First-principles data

At the r2SCAN+rVV10 level, monoclinic (P21/c) HfO2 with Sc on 12.5% of the cation sites and compensating vacancies on 3.12% of the O sites (clamped to the polar phase's (111) plane at +2% biaxial strain, in its own lowest orientation, one quasi-random Hf28Sc4O62 cell) (remark: not checked against measurements) shows a film energy relative to the polar orthorhombic phase (Pca2_1) film of 5.6 meV per formula unit.

At the DFT-LDA level, the tetragonal (P42/nmc) phase of HfO$_{2}$ doped with La on 6.25% of cation sites, with 1.56% of the O sites vacant for charge compensation (clamped to the polar phase's (111) plane at +2% biaxial strain, in its own lowest orientation, one quasi-random Hf30La2O63 cell) (remark: the same calculation in r2SCAN+rVV10 missed its lab check; the tetragonal cell is distorted, and is tetragonal only on average) shows a film energy relative to the polar orthorhombic phase (Pca2_1) film of 5.9 meV per formula unit.

According to HSE06 on r2SCAN+rVV10 geometries, the tetragonal (P42/nmc) phase of Hf$_{0.5}$Zr$_{0.5}$O$_{2}$ doped with Ba on 3.12% of cation sites, with 1.56% of the O sites vacant for charge compensation (clamped to the polar phase's (001) plane at -2% biaxial strain, in its own lowest orientation, one quasi-random Zr16Hf15BaO63 cell) (remark: the same calculation in r2SCAN+rVV10 missed its lab check; the tetragonal cell is distorted, and is tetragonal only on average) has a film energy relative to the polar orthorhombic phase (Pca2_1) film of 36.8 meV per formula unit.

According to r2SCAN+rVV10, the tetragonal (P42/nmc) phase of ZrO$_{2}$ doped with In on 6.25% of cation sites, with 1.56% of the O sites vacant for charge compensation (clamped to the polar phase's (111) plane at 0% biaxial strain, in its own lowest orientation, one quasi-random Zr30In2O63 cell) (remark: this method missed its lab check) has a film energy relative to the polar orthorhombic phase (Pca2_1) film of 13.6 meV per formula unit.

At the GGA-PBEsol level, Ti-doped tetragonal HfO$_{2}$ (P42/nmc) with 12.5% of the cation sites substituted (clamped to the polar phase's (001) plane at -2% biaxial strain, in its own lowest orientation, one quasi-random Hf28Ti4O64 cell) (remark: the same calculation in r2SCAN+rVV10 missed its lab check; the tetragonal cell is distorted, and is tetragonal only on average) shows a film energy relative to the polar orthorhombic phase (Pca2_1) film of 19.7 meV per formula unit.

According to HSE06 on r2SCAN+rVV10 geometries, polar orthorhombic (Pca21) ZrO2 with Y on 12.5% of the cation sites and compensating vacancies on 3.12% of the O sites (clamped to the polar phase's (001) plane at +2% biaxial strain, in its own lowest orientation, one quasi-random Zr28Y4O62 cell) (remark: not checked against measurements; a more distorted form of the stress-free polar phase is lower) has a film energy relative to the polar orthorhombic phase (Pca2_1) film of -16.7 meV per formula unit.

At the GGA-PBEsol level, the antipolar o-phase of Hf$_{0.5}$Zr$_{0.5}$O$_{2}$ with space group P 2_1/b 2_1/c 2_1/a (Pbca) (clamped to the polar phase's (101) plane at +1% biaxial strain, in its own lowest orientation, one quasi-random Hf16Zr16O64 cell) (remark: not checked against measurements) shows a film energy relative to the polar orthorhombic phase (Pca2_1) film of -10.2 meV per formula unit.

According to r2SCAN meta-GGA, monoclinic ZrO$_{2}$ (P21/c) alloyed with Sn at 6.25% of the metal sites (clamped to the polar phase's (111) plane at +2% biaxial strain, in its own lowest orientation, one quasi-random Zr30Sn2O64 cell) (remark: not checked against measurements) has a film energy relative to the polar orthorhombic phase (Pca2_1) film of -7.8 meV per formula unit.

At the HSE06 on r2SCAN+rVV10 geometries level, the tetragonal (P42/nmc) phase of HfO$_{2}$ doped with Er on 6.25% of cation sites, with 1.56% of the O sites vacant for charge compensation (clamped to the polar phase's (111) plane at -2% biaxial strain, in its own lowest orientation, one quasi-random Hf30Er2O63 cell) (remark: the same calculation in r2SCAN+rVV10 missed its lab check; the tetragonal cell is distorted, and is tetragonal only on average) shows a film energy relative to the polar orthorhombic phase (Pca2_1) film of 4.5 meV per formula unit.

According to r2SCAN+rVV10, the tetragonal (P42/nmc) phase of ZrO$_{2}$ doped with Gd on 12.5% of cation sites, with 3.12% of the O sites vacant for charge compensation (clamped to the polar phase's (111) plane at +2% biaxial strain, in its own lowest orientation, one quasi-random Zr28Gd4O62 cell) (remark: this method missed its lab check; the polar phase is strongly distorted; a more distorted form of the stress-free polar phase is lower; the tetragonal cell is distorted, and is tetragonal only on average) has a film energy relative to the polar orthorhombic phase (Pca2_1) film of -47.3 meV per formula unit.

According to HSE06 on r2SCAN+rVV10 geometries, antipolar orthorhombic (Pbca) ZrO2 with Ca on 6.25% of the cation sites and compensating vacancies on 3.12% of the O sites (clamped to the polar phase's (001) plane at +2% biaxial strain, in its own lowest orientation, one quasi-random Zr30Ca2O62 cell) (remark: not checked against measurements; the polar phase is strongly distorted) has a film energy relative to the polar orthorhombic phase (Pca2_1) film of -29.8 meV per formula unit.

At the GGA-PBEsol level, antipolar Pbca-HfO$_{2}$ with 6.25% of the host cations replaced by tin (clamped to the polar phase's (111) plane at +2% biaxial strain, in its own lowest orientation, one quasi-random Hf30Sn2O64 cell) (remark: not checked against measurements) shows a film energy relative to the polar orthorhombic phase (Pca2_1) film of 0.0 meV per formula unit.

At the r2SCAN+rVV10 level, cation-codoped polar orthorhombic ZrO$_{2}$ containing La (6.25% of cation sites) and Ta (6.25% of cation sites) (clamped to the polar phase's (001) plane at +2% biaxial strain, in its own lowest orientation, one quasi-random Zr28La2Ta2O64 cell) (remark: not checked against measurements) shows a film energy relative to the polar orthorhombic phase (Pca2_1) film of -9.8 meV per formula unit.

At the r2SCAN+rVV10 level, antipolar orthorhombic (Pbca) HfO2 with Be on 3.12% of the cation sites and compensating vacancies on 1.56% of the O sites (clamped to the polar phase's (111) plane at 0% biaxial strain, in its own lowest orientation, one quasi-random Hf31BeO63 cell) (remark: not checked against measurements) shows a film energy relative to the polar orthorhombic phase (Pca2_1) film of -11.5 meV per formula unit.

According to GGA-PBEsol, polar orthorhombic (Pca21) ZrO$_{2}$ with Ba on 6.25% of the cation sites and compensating vacancies on 3.12% of the O sites (clamped to the polar phase's (111) plane at -2% biaxial strain, in its own lowest orientation, one quasi-random Zr30Ba2O62 cell) (remark: not checked against measurements) has a film energy relative to the polar orthorhombic phase (Pca2_1) film of 0.0 meV per formula unit.

According to GGA-PBEsol, lutetium-doped o-HfO$_{2}$ (Pbcn), dopant content 6.25% of cation sites, compensating oxygen-vacancy content 1.56% of oxygen sites (clamped to the polar phase's (001) plane at -2% biaxial strain, in its own lowest orientation, one quasi-random Hf30Lu2O63 cell) (remark: not checked against measurements) has a film energy relative to the polar orthorhombic phase (Pca2_1) film of 50.1 meV per formula unit.

According to r2SCAN+rVV10, monoclinic Hf$_{0.5}$Zr$_{0.5}$O$_{2}$ (P21/c) alloyed with Ce at 12.5% of the metal sites (clamped to the polar phase's (111) plane at +2% biaxial strain, in its own lowest orientation, one quasi-random Hf14Zr14Ce4O64 cell) (remark: not checked against measurements) has a film energy relative to the polar orthorhombic phase (Pca2_1) film of 4.7 meV per formula unit.

At the GGA-PBEsol level, orthorhombic antipolar HfO$_{2}$ (space group No. 61, Pbca) containing indium on 6.25% of its cation sites and charge-balancing oxygen vacancies on 1.56% of its O sites (clamped to the polar phase's (001) plane at 0% biaxial strain, in its own lowest orientation, one quasi-random Hf30In2O63 cell) (remark: not checked against measurements) shows a film energy relative to the polar orthorhombic phase (Pca2_1) film of -11.1 meV per formula unit.

According to r2SCAN meta-GGA, vacancy-compensated Be-doped ZrO$_{2}$ (monoclinic, P21/c) with 3.12% Be on cation sites and 1.56% vacancies on O sites (clamped to the polar phase's (111) plane at +2% biaxial strain, in its own lowest orientation, one quasi-random Zr31BeO63 cell) (remark: not checked against measurements) has a film energy relative to the polar orthorhombic phase (Pca2_1) film of -19.0 meV per formula unit.

According to DFT-LDA, tetragonal P42/nmc ZrO$_{2}$ with N occupying 3.12% of anion sites and compensating V_O on 1.56% of O sites (clamped to the polar phase's (001) plane at -2% biaxial strain, in its own lowest orientation, Zr32O61N2 cell) (remark: the same calculation in r2SCAN+rVV10 missed its lab check) has a film energy relative to the polar orthorhombic phase (Pca2_1) film of -19.5 meV per formula unit.

According to GGA-PBEsol, antipolar orthorhombic (Pbca) Hf0.5Zr0.5O2 with Y on 12.5% of the cation sites and compensating vacancies on 3.12% of the O sites (clamped to the polar phase's (001) plane at 0% biaxial strain, in its own lowest orientation, one quasi-random Hf14Zr14Y4O62 cell) (remark: not checked against measurements) has a film energy relative to the polar orthorhombic phase (Pca2_1) film of 0.2 meV per formula unit.

At the r2SCAN meta-GGA level, polar orthorhombic (Pca21) HfO$_{2}$ with Ti on 6.25% of the cation sites (clamped to the polar phase's (001) plane at +2% biaxial strain, in its own lowest orientation, one quasi-random Hf30Ti2O64 cell) (remark: not checked against measurements) shows a film energy relative to the polar orthorhombic phase (Pca2_1) film of -13.0 meV per formula unit.

At the r2SCAN+rVV10 level, polar orthorhombic (Pca21) Hf$_{0.5}$Zr$_{0.5}$O$_{2}$ with Er on 6.25% of the cation sites and compensating vacancies on 1.56% of the O sites (clamped to the polar phase's (001) plane at +2% biaxial strain, in its own lowest orientation, one quasi-random Hf15Zr15Er2O63 cell) (remark: not checked against measurements) shows a film energy relative to the polar orthorhombic phase (Pca2_1) film of -14.7 meV per formula unit.

At the GGA-PBEsol level, polar orthorhombic (Pca21) HfO$_{2}$ with Ca on 6.25% of the cation sites and compensating vacancies on 3.12% of the O sites (clamped to the polar phase's (001) plane at -2% biaxial strain, in its own lowest orientation, one quasi-random Hf30Ca2O62 cell) (remark: not checked against measurements) shows a film energy relative to the polar orthorhombic phase (Pca2_1) film of -24.0 meV per formula unit.

According to HSE06 on r2SCAN+rVV10 geometries, tetragonal (P42/nmc) ZrO2 with Zn on 3.12% of the cation sites and compensating vacancies on 1.56% of the O sites (clamped to the polar phase's (001) plane at 0% biaxial strain, in its own lowest orientation, one quasi-random Zr31ZnO63 cell) (remark: the same calculation in r2SCAN+rVV10 missed its lab check) has a film energy relative to the polar orthorhombic phase (Pca2_1) film of 23.1 meV per formula unit.

According to GGA-PBEsol, P21/c ZrO$_{2}$ (clamped to the polar phase's (101) plane at -1% biaxial strain, in its own lowest orientation) (remark: not checked against measurements; the monoclinic phase is strongly distorted) has a film energy relative to the polar orthorhombic phase (Pca2_1) film of 50.3 meV per formula unit.

According to HSE06 on r2SCAN+rVV10 geometries, polar orthorhombic (Pca21) HfO2 with La on 6.25% of the cation sites and Nb on 6.25% of the cation sites (clamped to the polar phase's (001) plane at -2% biaxial strain, in its own lowest orientation, one quasi-random Hf28La2Nb2O64 cell) (remark: not checked against measurements) has a film energy relative to the polar orthorhombic phase (Pca2_1) film of -31.0 meV per formula unit.

At the r2SCAN meta-GGA level, polar orthorhombic (Pca21) Hf$_{0.5}$Zr$_{0.5}$O$_{2}$ with Sr on 6.25% of the cation sites and compensating vacancies on 3.12% of the O sites (clamped to the polar phase's (001) plane at -2% biaxial strain, in its own lowest orientation, one quasi-random Hf15Zr15Sr2O62 cell) (remark: not checked against measurements) shows a film energy relative to the polar orthorhombic phase (Pca2_1) film of -23.1 meV per formula unit.

At the r2SCAN meta-GGA level, tetragonal (P42/nmc) HfO2 with Y on 6.25% of the cation sites and compensating vacancies on 1.56% of the O sites (clamped to the polar phase's (111) plane at -1% biaxial strain, in its own lowest orientation, one quasi-random Hf30Y2O63 cell) (remark: the same calculation in r2SCAN+rVV10 missed its lab check; the tetragonal cell is distorted, and is tetragonal only on average) shows a film energy relative to the polar orthorhombic phase (Pca2_1) film of 37.4 meV per formula unit.

According to r2SCAN meta-GGA, monoclinic (P21/c) HfO2 with Al on 6.25% of the cation sites and Nb on 6.25% of the cation sites (clamped to the polar phase's (001) plane at -2% biaxial strain, in its own lowest orientation, one quasi-random Hf28Al2Nb2O64 cell) (remark: not checked against measurements) has a film energy relative to the polar orthorhombic phase (Pca2_1) film of -51.9 meV per formula unit.

According to r2SCAN+rVV10, tetragonal (P42/nmc) ZrO2 with Al on 12.5% of the cation sites and compensating vacancies on 3.12% of the O sites (clamped to the polar phase's (111) plane at 0% biaxial strain, in its own lowest orientation, one quasi-random Zr28Al4O62 cell) (remark: this method missed its lab check; the polar phase is strongly distorted; the tetragonal cell is distorted, and is tetragonal only on average) has a film energy relative to the polar orthorhombic phase (Pca2_1) film of -33.1 meV per formula unit.

At the DFT-LDA level, vacancy-compensated Ga-doped ZrO$_{2}$ (monoclinic, P21/c) with 6.25% Ga on cation sites and 1.56% vacancies on O sites (clamped to the polar phase's (001) plane at +1% biaxial strain, in its own lowest orientation, one quasi-random Zr30Ga2O63 cell) (remark: not checked against measurements) shows a film energy relative to the polar orthorhombic phase (Pca2_1) film of -30.0 meV per formula unit.